With r2SCAN, we obtain for Rb substituting for Ba in Ba2LaTaO6 (space group C2/m) (12.5% Rb) a M_tot per cell of 1 μ_B and a maximum spin magnetic moment on a single atom of 0.069 μ_B.
With LDA, we obtain for Ru substituting for Al in AlN (space group F-43m) (12.5% Ru) (remark: doubtful: the moment doesn't fit the electron count, so bands are partly filled on this k-mesh) a M_tot per cell of 0.860 μ_B and a maximum spin magnetic moment on a single atom of 0.459 μ_B.
With PBEsol, we obtain for an As dopant on a Se site (site 3 of 3) in CdMg2Se3 (space group Cc) (x_As = 16.7%) (remark: doubtful) a M_tot per cell of 0.374 μ_B and a maximum spin magnetic moment on a single atom of 0.134 μ_B.
Calculations on Ti substituting for Lu in KLi2LuSb2 (space group P-3m1) (1 in 4) with r2SCAN (remark: doubtful: the moment doesn't fit the electron count, so bands are partly filled on this k-mesh) yield a M_tot per cell of 1.149 μ_B and a maximum spin magnetic moment on a single atom of 1.409 μ_B.